Simulation summary

[r2SCAN+rVV10] monoclinic Co1 Mn1 N3 P1 in Cc, #9: highest magnetic moment on any atom = 3.72 Bohr magnetons, volume magnetization μ0M = 0.00 T
[DFT (PBE)] tetragonal ordered Ta0.5Nb0.5Bi in P4mm, #99: formation energy per atom = 0.06 eV atom⁻¹
[DFT (PBE)] Ta3Ir2B6 in Amm2, no spin: crystal density = 14.44 g/cm^3, cohesive energy per atom = 7.52 eV atom⁻¹, electronic DOS g(EF) = 0.37 per eV per atom
[r2SCAN+rVV10] monoclinic Br2 Cl2 K2 Pd1 in C2, #5: formation energy per atom = -1.45 eV atom⁻¹